DFT results

When the elementary step HCOOH* → HCOO* + H* on F-covered Mo(110) with 7.1 preadsorbed F atoms per nm² (1.12 nm² cell) is calculated with RPBE//rev-vdW-DF2 (remark: the layer rearranges into a higher form than its reference, and a lower one may exist; further bonds break past the saddle), the activation energy (Ea) relative to the adsorbed reactant state is 0.79 eV, the ETS − E(separately adsorbed products) is 1.53 eV and the transition-state destabilization relative to the clean surface, both energies referenced to the gas (positive = less stable) is 0.86 eV.

When the W_n cluster (n = 4) on a clean wurtzite ZnO(10-10) slab (unreacted with the surface) is calculated with PBEsol (remark: the same calculation in r2SCAN+rVV10 missed its lab check; rests on an intact structure that is metastable against reacting with the surface), the energy of the heaped or upright form less the flat-lying form is -0.35 eV.

We ran r2SCAN on an O atom (neighbours Ga at 1.82 Å (which has 4 O), Ga at 1.84 Å (4 O), Ga at 2.01 Å (5 O); 2.35 Å from the defect) at interstitial H (charge -1; as H on metal; nearest metals In at 1.7 Å, Ga at 1.9 Å, Ga at 2.9 Å, In at 3.4 Å and In at 3.5 Å) in amorphous InGaZnO4 (remark: not checked against measurements; a learned potential made the glass; usually not the lowest form at this charge; without the cell's charged background, about 0.2 eV higher per unit of positive charge; with the core hole its sign may differ) and found that its initial-state O 1s core-level binding energy shift relative to the O average in the defect-free film is -0.36 eV and its initial-state O 1s core-level binding energy shift relative to the same atom in the defect-free structure is -0.80 eV.

When Te on O's site in β-Ga2O3 [C2/m] (on the O site with 3 Ga neighbours at a mean 1.91 Å, net spin 1 μB at charge +3 and 0 μB at charge +2) is calculated with HSE06 (remark: one charge is never the lowest (negative U); such energies were too low in their lab check), the classical (Franck-Condon) emission energy for radiative electron capture at charge +3 is 1.55 eV and the vertical photoionization energy for electron emission from charge state +2 is 3.76 eV.